Calculated properties

## TaPd6Ag (P4/mmm, tetragonal)
r²SCAN results
Fermi-level DOS including spin-orbit effects: 0.59 per eV per atom

## SrIr2SiAs (I4mm)
r²SCAN results
Fermi-level DOS including spin-orbit effects: 0.28 per eV per atom

## Sc8CP3Te4 (R-3m, rhombohedral)
r²SCAN results
Fermi-level DOS including spin-orbit effects: 0.41 per eV per atom

## BaAu2Ge2 (I4/mmm, tetragonal)
r²SCAN results
Fermi-level DOS including spin-orbit effects: 0.36 per eV per atom

## filled skutterudite NdOs4As12
r²SCAN results
Fermi-level DOS including spin-orbit effects: 0.59 per eV per atom

## LaHfCu (P4/nmm)
r²SCAN results
Fermi-level DOS including spin-orbit effects: 0.89 per eV per atom
E_coh with spin-orbit coupling: 4.66 eV atom⁻¹

## AmTaN3 (Pnma)
r²SCAN results
Fermi-level DOS including spin-orbit effects: 0.49 per eV per atom

## Pt5Ge (C2/m, monoclinic)
r²SCAN results
Fermi-level DOS including spin-orbit effects: 0.62 per eV per atom

## TaW2Cr (F-43m, cubic)
r²SCAN results
Fermi-level DOS including spin-orbit effects: 0.49 per eV per atom
E_coh with spin-orbit coupling: 6.50 eV atom⁻¹

## Ta3GeC (Cmcm, orthorhombic)
r²SCAN results
Fermi-level DOS including spin-orbit effects: 0.39 per eV per atom

## PdAu2Ga8 (C2/m, monoclinic)
r²SCAN results
Fermi-level DOS including spin-orbit effects: 0.31 per eV per atom

## La2RhSn2 (C2/m, monoclinic)
r²SCAN results
Fermi-level DOS including spin-orbit effects: 0.44 per eV per atom